Simulation summary

Calculations on (cyclopentadienyl)tris(dimethylamido)hafnium adsorbed on a full inhibitor layer of butanal (bound by butanal → C4H7O* + ½ H2; 4.0 per nm²), less one molecule per cell, on bare W(110) surface (1.48 nm² cell) with r2SCAN+rVV10 yield a shortest distance from the molecule's H to the surface's W of 2.27 Å, a height of the precursor's Hf above the undisturbed layer's top heavy atom of 1.4 Å and a net Bader charge of the adsorbed molecule of 0.08 e.